Computed values

## InBi4Se7 in P-3m1
r2SCAN+SOC results
remark: doubtful: it includes the strain energy of another functional's geometry
formation energy from the elements: -0.3 eV/atom

## NaAuS in P63/mmc
PET-MAD-S 1.6 (machine-learned potential) results
remark: doubtful: the cell is unstable against strain in DFT
second-order elastic constant C11: 95.08 GPa
second-order elastic constant C12: 97.85 GPa
second-order elastic constant C13: 16.50 GPa
second-order elastic constant C33: 42.56 GPa
second-order elastic constant C44: 9.62 GPa

## C4Se6 in P21/c
DFT (LDA) results
orientationally averaged effective hole mass (harmonic average): 1.388 m_0

## VPd3 in P63/mmc, +1.5% biaxial (0001) strain at constant perpendicular cell length
DFT-PBEsol results
average DOS within approximately ±0.2 eV of the Fermi level: 0.852 states/eV per atom
near-EF spin polarization: 64.26 %
largest atomic spin magnetic moment: 0.994 μB
magnetocrystalline anisotropy energy (positive for an easy axis): -0.112 meV atom⁻¹
MAE per unit volume (positive for easy-axis anisotropy): -1.233 MJ/m³
M_orb for the most magnetic atomic species: -0.002 μB

## UPdSn in P6/mmm
PET-OMat-S (machine-learned potential) results
lowest ω_opt(Γ) (< 0 if imaginary): 48.96 cm-1

## InAu2Bi in Amm2
DFT-PBEsol results
calculated band gap: 0.0 eV

## PbLa2Se3 in P-3m1
SevenNet-0 (machine-learned potential) results
second-order elastic constant C44: 16.33 GPa
Poisson's ratio (Voigt–Reuss–Hill average): 0.399
speed of sound (longitudinal, polycrystalline): 3.099 km/s
polycrystalline shear wave velocity: 1.272 km/s
Debye temperature derived from elastic moduli: 138.1 K

## La2InTe in Cmcm
SCAN+rVV10 results
volume per atom: 33 Å^3/atom

## Y6Rh2Al5GaGe4 in Amm2
r2SCAN+D3(BJ) results
average DOS within approximately ±0.4 eV of the Fermi level: 0.277 states/eV per atom

## BaTiSe3 in I4/mcm
PET-MAD-S 1.6 (machine-learned potential) results
VRH shear modulus G: 28.58 GPa
Young's modulus (Voigt–Reuss–Hill average): 74.50 GPa
second-order elastic constant C11: 99.47 GPa
second-order elastic constant C12: 34.20 GPa
second-order elastic constant C13: 49.55 GPa
second-order elastic constant C33: 106.1 GPa

## Ta6FeAlGa in P-6, +0.5% uniaxial strain along [0001]
DFT (r2SCAN) results
⟨ε⊥⟩: -0.185 %

## WRuCu in I4mm
SG4 results
average DOS within approximately ±0.2 eV of the Fermi level: 0.912 states/eV per atom
average band velocity magnitude at EF: 2.172 10⁵ m/s